formula  space group  system  functional  result
AgCu$_4$Zn$_8$  #12  Ag$_\text{Cu}^{0}$, 26-atom cell  r2SCAN+D4  D(E) averaged from about 0.4 eV below to about 0.4 eV above E$_F$ 0.195 states/eV per atom
ZrPt$_3$S$_2$Se$_6$  #156  Li$_\text{i}^{0}$, 36-atom cell, from the pure elements  rev-vdW-DF2  defect formation energy -1.46 eV
PtPd4Cu4  I4/mmm  -  DFT-PBEsol  D(E) averaged from about 0.4 eV below to about 0.4 eV above E$_F$ 0.978 states/eV per atom
MgZrPtAg  #216  (110) surface, 7.0 Å film  DFT-PBEsol  D(E) averaged from about 0.2 eV below to about 0.2 eV above E$_F$ 0.688 states/eV per atom